r2SCAN+rVV10 run on C8H10N14O4 in P-1 finished: average Bader volume per C atom = 7.9 Å³, average Bader volume per H atom = 3.7 Å³, average Bader volume per O atom = 16.3 Å³, average Bader volume per N atom = 12.4 Å³